Calculated properties

β-silicon nitride in P63/m, Pd incorporated on the Si sublattice, total spin moment of 3 μB in the -1 charge state and 2 μB in the -2 charge state / HISS (remark: the spin is unsure) / mass-weighted displacement ΔQ between charge states -1 and -2: 2.03 amu^½ Å / largest atomic displacement between the -1 and -2 charge states: 0.16 angstrom
monoclinic HfO2 in P21/c, Br on O's site, on the O site with 3 Hf neighbours at a mean 2.08 Å, net spin 0 μB at charge +5 and 1 μB at charge +4 / HISS (remark: it has rearranged away from the named sites; one charge is never the lowest (negative U); an unsure charge correction) / mass-weighted displacement ΔQ between charge states +5 and +4: 3.45 amu^½ Å / largest atomic displacement between the +5 and +4 charge states: 0.51 angstrom